DFT results

[harmonic transition-state theory on RPBE//rev-vdW-DF2] reaction NH3* → NH2* + H* on Ru(0001) precovered with 1.3 dmpd per nm², 1.59 nm² cell, dmpd: 2,4-dimethylpentadienyl (remark: any barrier to entering the layer is left out): log10 of the reactive sticking coefficient at 300 °C, neglecting site blocking by the layer = -9.1
[harmonic transition-state theory on r2SCAN+rVV10//rev-vdW-DF2] elementary step (CH3)2NNH2* → CH3N(CH2)NH2* + H* on CH2CHCHCH2-covered Mo(110) with 1.8 preadsorbed CH2CHCHCH2 per nm², surface cell area 1.12 nm² (remark: the same calculation in rev-vdW-DF2 missed its lab check on clean surfaces' barriers; any barrier to entering the layer is left out; may be too fast, as any rise to the separated fragments isn't counted): log10 of the reactive sticking coefficient at 300 °C, neglecting site blocking by the layer = 0.0
[harmonic transition-state theory on RPBE//rev-vdW-DF2] ZnCl2(a) → ZnCl(a) + Cl(a) on the Rh(111) surface with a preadsorbed zinc density of 11.9 atoms/nm², surface cell area 1.01 nm² (remark: the surface itself rearranges): log10 of the reaction probability per incident gas molecule at 300 °C = 0.0